Compound	Symmetry	Case	Theory	Remark	Result
Ag8BC3	Pm-3m	-	HISS	-	calculated band gap E$_g$ 0.00 eV
Ca$_4$Au$_4$BiSb$_3$	P-43m, #215	using the Sr$_4$Au$_4$BiSb$_3$ cell parameters	DFT (PBEsol)	-	N(E) within ~0.4 eV of E$_F$ 0.131 states/eV per atom
AsTe$_2$	C2/m, #12	sheared by +4.5% between the [001] and [010] axes	PET-OMat-S (machine-learned potential)	-	E(ε) − E(0) 0.902 meV atom⁻¹; shear stress σ$_s$ 0.218 GPa
Al$_3$NPSb	P3m1, #156	-	DFT (PBEsol)	-	mass per unit volume 3.655 g/cc; mean NN distance 2.191 angstrom; unit cell dimension a 3.653 angstrom; c-axis lattice parameter 9.738 angstrom; Al-site bond distance averaged over the first neighbor shell 2.297 angstrom
W$_2$TiS$_5$Te	Cm, #8	-	DFT (LDA)	doubtful: the gap is so narrow that the bands may be crossed or inverted	calculated band gap E$_g$ 0.14 eV
B1 indium arsenide	-	-	DFT (PBEsol)	-	N(E) within ~0.4 eV of E$_F$ 0.514 states/eV per atom
YNiHgGe$_2$	I-4m2, #119	biaxially strained by +2.25% in the (001) plane	hybrid DFT (HSE06)	-	N(E) within ~0.2 eV of E$_F$ 0.197 states/eV per atom; E(ε) − E(0) 8.910 meV atom⁻¹; mean biaxial stress (tension positive) 3.106 GPa
SrCa$_2$As$_2$	P-3m1, #164	biaxially strained by +1.2% in the (0001) plane	hybrid DFT (HSE06)	-	calculated direct band gap 2.259 eV